DFT results

| Compound | Symmetry | Case | Method | Remark | Result | measured |
|---|---|---|---|---|---|---|
| Ru3CuAl2 | P3m1 | - | DFT-PBEsol | - | cell volume per atom 13.4 Å3/atom | - |
| TiPdAu6 | C2/m, monoclinic | - | DFT-HSE06 | - | calculated bandgap 0.00 eV | - |
| PbFBr | Cmcm | started as P21/m | PET-MAD-S 1.6 (machine-learned potential) | doubtful: it includes the strain energy of another functional's geometry | ΔE (vs. Cmcm phase) 0.03 meV per atom | - |
| Mn6C2O | P42/mnm | - | DFT-HSE06 | doubtful: the cell isn't fully relaxed | formation energy per atom -0.04 eV atom⁻¹ | - |
| C10H8I2N2Pd | C2/c, monoclinic | - | LDA+U | - | calculated bandgap 1.49 eV | - |
| InGa5BSb7 | R3m, rhombohedral | - | DFT-PBEsol | - | cell volume per atom 27.8 Å3/atom | - |
| ordered Ge0.2Si0.8 | I41/amd, tetragonal | - | DFT-PBEsol | - | isotropic shear modulus μ (Hill approximation) 59.72 GPa; E_Hill 146.4 GPa; elastic modulus C11 176.4 GPa; elastic modulus C12 31.95 GPa; elastic modulus C13 58.49 GPa | Ge0.2Si0.8 (alloy, Fd-3m): Young's modulus = 141 GPa (polycrystal, n-type, spark plasma sintered, nanoindentation) |
| Ga5AlP2As4 | Pmm2 | +1.8% shear strain between [010] and [001] | DFT-PBEsol | - | average electron effective mass 0.07 mₑ | - |
| Cs2CuRhF6 | Fm-3m | - | DD-r2SCANH | - | calculated bandgap 2.87 eV | - |
| Cd4Hg6TeS3Se6 | Pm, monoclinic | - | B1WC | doubtful | calculated bandgap 0.15 eV | - |
| ordered Cs0.5Na0.5Br | P4/nmm, tetragonal | +1.5% biaxial strain in the (001) plane | DFT-HSE06 | doubtful | directional harmonic mean hole mass ⟨1/mh*⟩⁻¹ 1.352 mₑ | - |
| Fe5CoNi2 | I4/mmm, tetragonal | - | MACE-MPA-0 (machine-learned potential) | without LO-TO splitting | highest Γ-point phonon frequency 246 cm-1 | - |
| Pb2Sn2Se3Te | Amm2, orthorhombic | - | DFT-HSE06 | - | calculated bandgap 0.52 eV | - |
| CuSnZn2O4 | Imm2, orthorhombic | at 8 GPa | rev-vdW-DF2 | - | density of states within about 0.2 eV of the Fermi energy 0.416 states/eV per atom | - |
| Ge6SnSi3C6 | Pm | +1% biaxial strain in the (001) plane | DFT-r2SCAN | - | calculated lowest direct bandgap 0.476 eV | - |
| SrLaAgSe3 | C2/m, monoclinic | -1.5% biaxial strain in the (010) plane | DFT-r2SCAN | - | calculated bandgap 1.29 eV | - |